| Compound | Case | Method | Remark | Infrared intensity per cell for polarization perpendicular to the surface [km/mol] |
|---|---|---|---|---|
| H:Si(001)-2×1 | band of the rock of GeH2 bonded to two Si (one mode per cell) at the reacting site before the step H* + H* → H2(g) (with one atom from each of two neighbouring top atoms that aren't dimerised (GeH-H and GeH-H); each site atom also has an outer H), cell area 2.4 nm² | r2SCAN+rVV10 | not checked against measurements; this method's intensities are noisy on Si and Ge, and weak ones by twofold or more; less sure, as it couples to atoms that were held | 0.1 |
| α-cristobalite SiO2(101) with 4.9 single silanols per nm² | band of the rock of CH3 bonded to Si (the 3rd highest in wavenumber of 4 such; one mode per cell) at the reacting site after the step O-H* + SiMe3Cl → O-SiMe2Cl* + CH4, 1.6 nm² cell | DFT-PBEsol | not checked against measurements; the product may have lower forms | 6.9 |